* ruthenium vanadium telluride RuVTe3 (space group P2_1/m): r2SCAN+rVV10 E(trial's own order) − E(lowest order found, collinear or not) 0.0 meV per magnetic atom, energy lowering due to spin noncollinearity with the structure frozen 0.0 meV per magnetic atom, energy gain of noncollinear order over the lowest collinear state 0.0 meV per magnetic atom, energy lowering from the most stable planar or collinear to a non-coplanar spin structure 0.0 meV per magnetic atom, stabilization energy of the lowest collinear or noncollinear state relative to the ferromagnet 7 meV per magnetic atom, net magnetization after relaxing the spin orientations 0.00 T
* Mn3O4 (space group I41/amd): r2SCAN meta-GGA E(trial's own order) − E(lowest order found, collinear or not) 0.6 meV per magnetic atom, angle between the nearest non-collinear spins 173 deg, net magnetization after relaxing the spin orientations 0.00 T, stabilization energy of the lowest collinear or noncollinear state relative to the ferromagnet 85 meV per magnetic atom
* FeGeO3 clinopyroxene (space group C2/c): r2SCAN+U E(trial's own order) − E(lowest order found, collinear or not) 0.0 meV per magnetic atom, energy lowering due to spin noncollinearity with the structure frozen 0.0 meV per magnetic atom, energy gain of noncollinear order over the lowest collinear state 0.0 meV per magnetic atom, energy lowering from the most stable planar or collinear to a non-coplanar spin structure 0.0 meV per magnetic atom, stabilization energy of the lowest collinear or noncollinear state relative to the ferromagnet 3 meV per magnetic atom, net magnetization after relaxing the spin orientations 0.00 T